gaseous SbH(tBu)2⁻, doublet, anion of: bis(tert-butyl)hydridoantimony | ωB97X-D3(BJ) (remark: the ion is at best metastable) | centre-to-ligand Sb–H distance 1.749 Å | centre-to-ligand Sb–C distance 2.322 Å | θ_C-Sb-C 137 ° | C–Sb–H interatomic angle 82 °